* K5US5 (C2/m, No. 12): r2SCAN+rVV10 average net Bader charge per K atom 0.80 e, average net Bader charge per U atom 2.21 e, average net Bader charge per S atom -1.24 e
* MgVP2O7 (P-1): r2SCAN+U average net Bader charge per Mg atom 1.79 e, average net Bader charge per V atom 1.59 e, average net Bader charge per P atom 3.91 e, average net Bader charge per O atom -1.60 e
* Ba4MnGa2S6F4 (Cmce): r²SCAN average net Bader charge per Ba atom 1.63 e, average net Bader charge per Mn atom 1.28 e, average net Bader charge per Ga atom 1.31 e, average net Bader charge per S atom -1.16 e, average net Bader charge per F atom -0.86 e
* FeIrAs4 (P2/m, No. 10): r²SCAN average net Bader charge per Fe atom 0.33 e, average net Bader charge per Ir atom -0.25 e, average net Bader charge per As atom -0.02 e
* Hf2PdAl (P4/nmm, No. 129): r²SCAN average net Bader charge per Hf atom 0.69 e, average net Bader charge per Pd atom -1.48 e, average net Bader charge per Al atom 0.11 e
* Mn(NH3)2I2 (C2/m, No. 12): r2SCAN+U+rVV10 average net Bader charge per Mn atom 1.34 e, average net Bader charge per N atom -1.22 e, average net Bader charge per H atom 0.41 e, average net Bader charge per I atom -0.69 e
* Ca2MgCu3 (P6_3/mmc, No. 194): r²SCAN average net Bader charge per Ca atom 1.27 e, average net Bader charge per Mg atom 1.17 e, average net Bader charge per Cu atom -1.24 e
* Sc7Cl12 (R3, No. 146): r²SCAN average net Bader charge per Sc atom 1.34 e, average net Bader charge per Cl atom -0.78 e
* BaAu (Fm-3m): r²SCAN average net Bader charge per Ba atom 1.26 e, average net Bader charge per Au atom -1.26 e
* LiFeW2O8 (C2/c, No. 15): r2SCAN+U average net Bader charge per Li atom 0.92 e, average net Bader charge per Fe atom 2.02 e, average net Bader charge per W atom 3.18 e, average net Bader charge per O atom -1.16 e
* Ba3ScBi3 (P2_1/c, No. 14): r2SCAN+rVV10 average net Bader charge per Ba atom 1.30 e, average net Bader charge per Sc atom 1.47 e, average net Bader charge per Bi atom -1.78 e
* CaYAg2 (P4/mmm, No. 123): r²SCAN average net Bader charge per Ca atom 1.34 e, average net Bader charge per Y atom 1.60 e, average net Bader charge per Ag atom -1.47 e
* ScNi2Ga3 (P6/mmm, No. 191): r²SCAN average net Bader charge per Sc atom 1.60 e, average net Bader charge per Ni atom -0.58 e, average net Bader charge per Ga atom -0.15 e
* Ce5C2Cl9 (P-1, No. 2): r2SCAN+U average net Bader charge per Ce atom 1.90 e, average net Bader charge per C atom -1.32 e, average net Bader charge per Cl atom -0.76 e
* C6H8N2 (P2_1/c, No. 14): r2SCAN+rVV10 average net Bader charge per C atom 0.36 e, average net Bader charge per H atom 0.05 e, average net Bader charge per N atom -1.29 e
* BaPdZn2Ga (P4/mmm): r²SCAN average net Bader charge per Ba atom 1.13 e, average net Bader charge per Pd atom -1.03 e, average net Bader charge per Zn atom -0.01 e, average net Bader charge per Ga atom -0.07 e
* LaTa2Ru3 (P4/mmm): r²SCAN average net Bader charge per La atom 1.04 e, average net Bader charge per Ta atom 1.33 e, average net Bader charge per Ru atom -1.23 e
* CaAcAsTe (R3m, No. 160): r2SCAN+rVV10 average net Bader charge per Ca atom 1.47 e, average net Bader charge per Ac atom 1.84 e, average net Bader charge per As atom -1.89 e, average net Bader charge per Te atom -1.42 e
* BaBiAlO4 (P2_1/m, No. 11): r²SCAN average net Bader charge per Ba atom 1.62 e, average net Bader charge per Bi atom 1.81 e, average net Bader charge per Al atom 2.54 e, average net Bader charge per O atom -1.49 e
* Ag2MnV2Se6 (C2/m, No. 12): r²SCAN average net Bader charge per Ag atom 0.33 e, average net Bader charge per Mn atom 1.17 e, average net Bader charge per V atom 1.38 e, average net Bader charge per Se atom -0.77 e
* BaCuZn (P-6m2, No. 187): r²SCAN average net Bader charge per Ba atom 1.15 e, average net Bader charge per Cu atom -0.69 e, average net Bader charge per Zn atom -0.46 e
* La4ZnAl (C2/m, No. 12): r²SCAN average net Bader charge per La atom 0.67 e, average net Bader charge per Zn atom -1.28 e, average net Bader charge per Al atom -1.40 e
* Mg2RhHg2 (I4/mmm, No. 139): r²SCAN average net Bader charge per Mg atom 1.58 e, average net Bader charge per Rh atom -2.10 e, average net Bader charge per Hg atom -0.52 e
* Zr4Ni3Pt (Pmm2): r²SCAN average net Bader charge per Zr atom 1.54 e, average net Bader charge per Ni atom -1.40 e, average net Bader charge per Pt atom -1.97 e
* LiPu2Cl8 (C2/m, No. 12): r2SCAN+rVV10 average net Bader charge per Li atom 0.91 e, average net Bader charge per Pu atom 2.18 e, average net Bader charge per Cl atom -0.66 e
* Sc3Al5 (Cmcm, No. 63): r²SCAN average net Bader charge per Sc atom 1.36 e, average net Bader charge per Al atom -0.82 e
* Sr6RhRu2O12 (C2/m, No. 12): r²SCAN average net Bader charge per Sr atom 1.60 e, average net Bader charge per Rh atom 1.46 e, average net Bader charge per Ru atom 1.93 e, average net Bader charge per O atom -1.24 e
* Ti6Ni5Ru (C2/m, No. 12): r²SCAN average net Bader charge per Ti atom 1.30 e, average net Bader charge per Ni atom -1.24 e, average net Bader charge per Ru atom -1.63 e
* Y2TiIr4Si3 (P-4m2): r²SCAN average net Bader charge per Y atom 1.80 e, average net Bader charge per Ti atom 1.41 e, average net Bader charge per Ir atom -1.87 e, average net Bader charge per Si atom 0.81 e
* Ba2Zn2Ga (C2/m, No. 12): r²SCAN average net Bader charge per Ba atom 1.06 e, average net Bader charge per Zn atom -0.67 e, average net Bader charge per Ga atom -0.78 e
* Cs4TlCe3Se8 (R-3m): r2SCAN+rVV10 average net Bader charge per Cs atom 0.77 e, average net Bader charge per Tl atom 0.68 e, average net Bader charge per Ce atom 1.86 e, average net Bader charge per Se atom -1.17 e
* Sr2NiPd4Sn3 (P-4m2, No. 115): r²SCAN average net Bader charge per Sr atom 1.42 e, average net Bader charge per Ni atom -0.04 e, average net Bader charge per Pd atom -0.84 e, average net Bader charge per Sn atom 0.18 e